Calculated properties

Formula	Case	Method	Remark	Rise of the OH (at 7.06 fs) [Å]	Rise of the OH (at 15.08 fs) [Å]	Rise of the OH (at 24.05 fs) [Å]	Rise of the OH (at 36.05 fs) [Å]	Rise of the OH (at 51.05 fs) [Å]	Rise of the OH (at 69.05 fs) [Å]
rearranged form of amorphous InGaZnO4 with OH	recoil ejection of OH from the surface, kick along the outward normal to the group OH as a whole, which has 1 O-Ga bond to the surface and whose O lies 1.33 Å below the highest atom, 1.16 nm² cell at 0 K, one trajectory after a recoil of 5.413 eV	r2SCAN molecular dynamics	a learned potential made the glass	0.54	1.06	1.53	2.02	2.52	3.00